| formula | system | method | Rh-O distance in the transition state (breaking bond) [Å] | magnitude of the transition state's imaginary frequency (rigid slab) [cm-1] | net Bader charge on the adsorbate in the transition state [e] | zero-point correction to the forward barrier [eV] |
|---|---|---|---|---|---|---|
| dissociation of adsorbed Rh(acac)(CO)₂ into Rh(CO)₂* and acac* on rhodium(211) bearing a CH₃ precoverage of 5.6 nm⁻² | 1.78 nm² cell, acac: acetylacetonate | rev-vdW-DF2 | 2.97 | 73 | -0.88 | -0.02 |